DFT results

(100)-oriented HfZr$_{4}$O surface (C2/c) by DFT (r2SCAN) → surface energy 1.90 J/m²
(10-10)-oriented Co$_{2}$Al$_{2}$Si surface (P-3m1), no spin by DFT (r2SCAN) → surface energy 2.16 J/m²
DyPt8P2 (C2/m), (001)-oriented surface by DFT (r2SCAN) → surface energy 1.15 J/m²
(10-2)-oriented Zr$_{4}$N surface (P2/m) by DFT (r2SCAN) → surface energy 1.80 J/m²
(110)-oriented MnCo$_{2}$Ga$_{3}$ surface (P4/mmm) by DFT (r2SCAN) → surface energy 1.47 J/m²
(20-1)-oriented LiMgAg$_{3}$ surface (P2$_{1}$/m) by DFT (r2SCAN) → surface energy 0.86 J/m²
(011)-oriented Mn$_{3}$Sn$_{2}$ surface (Pnma) by DFT (r2SCAN) → surface energy 0.95 J/m²
(100)-oriented cubic double perovskite Ba$_{2}$ScTaO$_{6}$ surface by DFT (r2SCAN) → surface energy 1.23 J/m²
Cu4AgSn (F-43m), (111) surface by DFT (r2SCAN) → surface energy 1.17 J/m²
(011)-oriented wittichenite-type Cu$_{3}$SbS$_{3}$ surface by r²SCAN+rVV10 (remark: perhaps lowered by a distortion) → surface energy 0.56 J/m²
(110)-oriented AgGaTeSe surface (I2$_{1}$2$_{1}$2$_{1}$) by r²SCAN+rVV10 → surface energy 0.42 J/m²
(100)-oriented Li$_{3}$Mg$_{4}$Ni surface (P4/mmm), no spin by DFT (r2SCAN) → surface energy 0.64 J/m²
(30-32)-oriented HfRuGa surface (P-62m) by DFT (r2SCAN) → surface energy 1.96 J/m²
(10-11)-oriented skutterudite Sn$_{3}$Ir$_{2}$Se$_{3}$ surface, another cut by DFT (r2SCAN) (remark: may be polar) → surface energy 0.95 J/m²
CsNbS5 (P21/c), (100) surface by DFT (r2SCAN) → surface energy 0.11 J/m²
(120)-oriented Cd$_{3}$BeS$_{4}$ surface (Pmn2$_{1}$) by DFT (r2SCAN) → surface energy 0.46 J/m²